Compound & System & Functional & Remark & Result \\
\hline
gaseous NCl2Br & name: bromodichloroamine & binary-encounter-Bethe (BEB) theory on Hartree-Fock orbitals with an ωB97M-V threshold & not checked against measurements & σ_ion (total, electron impact, 100 eV) 11.1 Å²; σ_ion (total, electron impact, 200 eV) 8.63 Å²; σ_ion (total, electron impact, 500 eV) 4.99 Å²; σ_ion (total, electron impact, 1000 eV) 3.00 Å² \\
amorphous InGaZnO₄ quenched at 270 K/ps & O atom (bonded to 3 In and 1 Zn; 3.55 Å from the defect) at an O vacancy holding two H (charge +2; as one H on metal and a hydroxyl; the missing O was bonded to 2 In and 2 Zn; nearest metals Zn at 1.7 Å, Zn at 1.9 Å, In at 2.9 Å, In at 3.4 Å and Ga at 3.5 Å) & DFT-r2SCAN & such values missed their lab check; a learned potential made the glass; includes a lasting rearrangement of the glass & ¹⁷O C_Q 3.48 MHz; asymmetry η_Q of the quadrupole coupling tensor 0.89 \\
oxidative addition reaction RuCl₂(CO)₂ + NH₃ → RuH(NH₂)Cl₂(CO)₂ in the gas phase & - & transition-state theory with Eckart tunneling on PBE0-D3(BJ)//ωB97X-D3(BJ) & the same calculation in ωB97M-V missed its lab check on rates; may be far slower at low pressure; the pair may be trapped as a complex & log₁₀ of the second-order rate constant (cm³ molecule⁻¹ s⁻¹) in the infinite-pressure limit at 100 °C -25.7; log₁₀ of the second-order rate constant (cm³ molecule⁻¹ s⁻¹) in the infinite-pressure limit at 200 °C -23.1; log₁₀ of the second-order rate constant (cm³ molecule⁻¹ s⁻¹) in the infinite-pressure limit at 300 °C -21.4; log₁₀ of the second-order rate constant (cm³ molecule⁻¹ s⁻¹) in the infinite-pressure limit at 400 °C -20.2 \\
the gas-phase dissociation AsHBr → AsBr + H & - & r2SCAN-D4//ωB97X-D3(BJ) & not checked against measurements & 0 K bond dissociation energy 2.73 eV \\
polar orthorhombic (Pca21) HfO2 with Al on 6.25% of the cation sites and compensating vacancies on 1.56% of the O sites, with the dopants filling adjacent cation planes in turn, normal to the polar phase's c axis & stress-free, Hf30Al2O63 cell & r2SCAN+rVV10 & - & average effective coordination number of Al 4.7; mean bond length around Al 1.881 Å; average effective coordination number of Hf 6.7; mean bond length around Hf 2.126 Å; average effective coordination number of O 3.3; mean bond length around O 2.106 Å \\
the reaction CH4* → CH3* + H* on Ni-terminated δ-Ni2Si(100) (axes b < a < c) & - & optB88-vdW//rev-vdW-DF2 & not checked against measurements & energy of reaction with all species adsorbed separately 0.35 eV \\
the gas-phase dissociative ionization e⁻ + PbOF → PbO + F⁺ + 2 e⁻ & - & B2GP-PLYP-D3(BJ)//ωB97X-D3(BJ) & not checked against measurements & 0 K thermochemical limit for the reaction 19.88 eV \\
a-InGaZnO (In:Ga:Zn = 2:1:3) & Zn atom (bonded to 4 O; 3.64 Å from the defect) at interstitial H (charge -1; as H on metal; nearest metals Zn at 1.7 Å, In at 2.0 Å, Zn at 3.0 Å, In at 3.0 Å and Zn at 3.5 Å) & DFT-r2SCAN & not checked against measurements; a learned potential made the glass; usually not the lowest form at this charge; without the cell's charged background, about 0.2 eV higher per unit of positive charge; with the core hole its sign may differ & ΔE_B(Zn 1s, initial state) with respect to the pristine-film Zn average 0.11 eV; Zn 1s BE shift (initial state only, same atom, defective minus pristine) -0.09 eV \\
third intermediate in the aqueous cleavage of the Si-O bond of SiF3-OH by OH⁻ & 3 further explicit waters, etchant at 1 mol/L, associative path; at this point: adduct & B3LYP-D4/C-PCM & - & length of the Si–O bond to the leaving group 2.039 Å \\
wurtzite AlN with 25% Lu on the cation sublattice & stress-free, Al₃₆Lu₁₂N₄₈ SQS supercell, one configuration & DFT-r2SCAN & - & low-frequency dielectric constant for E ⊥ c, clamped cell 9.01; low-frequency dielectric constant for E ∥ c, clamped cell 11.48 \\
solid C10H36N10Si2 (SMILES CN(C)N[SiH](NN(C)C)N(N(C)C)[SiH](NN(C)C)NN(C)C) & crystalline molecular solid, P-1 symmetry, primitive-cell Z = 4 & PBE0-D4//rev-vdW-DF2 & the same calculation in rev-vdW-DF2 missed its lab check on differences between like compounds & electronic sublimation energy (no vibrational corrections) 112.3 kJ/mol; sublimation enthalpy at 298 K, estimated as the static lattice energy magnitude minus 2RT 107.3 kJ/mol; change in D4 dispersion energy on sublimation (static, gas minus crystal) 117.7 kJ/mol \\
homogeneous gas-phase protolytic reaction between TaCl₅ and N₂H₄ producing Ta(NH₂NH)Cl₄ and HCl & - & CCSD(T)//ωB97X-D3(BJ) & the same calculation in ωB97M-V missed its lab check on activation energies; its basis overbinds saddles with such heavy atoms, so the barrier is probably too low & ΔH_TS (298 K, singlet, step 1 of 2, vs. separated reactants) -8.6 kJ/mol \\